Computed values

Q: What does r2SCAN+rVV10 give for Sn4Sb3 (C2/m)?
A: The ρ is 6.94 g/cm^3, the formation energy ΔEcp relative to the most competing phases is 27 meV atom⁻¹, the cohesive energy is 3.16 eV atom⁻¹ and the N(EF) is 0.43 per eV per atom.